{"compound": "surface decomposition of AlF3* to AlF2* + F* on the Al termination of NiAl(100)", "method": "rev-vdW-DF2", "Al-F separation at the saddle point for the dissociating bond [angstrom]": 3.36, "absolute value of the transition-state imaginary frequency, frozen slab [cm^-1]": 31, "net Bader charge on the adsorbate in the activated complex [e]": -1.67, "ΔE_ZPE‡ for the forward reaction [eV]": -0.02}